reduced-density amorphous InGaZnO4 (ρ = 4.75 g cm⁻³), In atom (bonded to 5 O at 2.00 to 2.43 Å), defect-free, melt-quenched sample 6 | HSE06 on r²SCAN geometries (remark: such values missed their lab check, which had only other elements; a learned potential made the glass) | QCC C_Q for In-115: -363 MHz